CePtCd in P-62m
functional: r²SCAN
shortest Pt–Cd bond length: 2.79 Å
shortest Ce–Pt bond length: 3.09 Å

Ca2Zn2P3 in C2/m
functional: r²SCAN
minimum P–P interatomic distance: 2.25 Å
shortest Zn–P bond length: 2.40 Å
shortest Ca–P bond length: 2.87 Å

PdPtAu$_2$ in R3m
functional: r²SCAN
minimum Au–Au interatomic distance: 2.82 Å
minimum Pd–Pd interatomic distance: 2.82 Å
minimum Pt–Pt interatomic distance: 2.82 Å

Pu$_2$Cl$_5$ in C2/c
functional: r2SCAN+U
shortest Pu–Cl bond length: 2.82 Å

Sr2Bi4Sb in Fmmm
functional: r2SCAN+rVV10
minimum Bi–Bi interatomic distance: 3.39 Å
shortest Sr–Sb bond length: 3.39 Å

BaAg2SbTe4 in I222
functional: r2SCAN+rVV10
shortest Ag–Te bond length: 2.73 Å
shortest Sb–Te bond length: 2.87 Å
shortest Ba–Te bond length: 3.59 Å

ScTi$_3$Sn$_2$C$_2$ in P3m1
functional: r²SCAN
shortest Ti–C bond length: 2.14 Å
shortest Sc–C bond length: 2.26 Å
shortest Ti–Sn bond length: 2.97 Å

dysprosium orthogallate in Pnma
functional: r²SCAN
shortest Ga–O bond length: 1.97 Å
shortest Dy–O bond length: 2.24 Å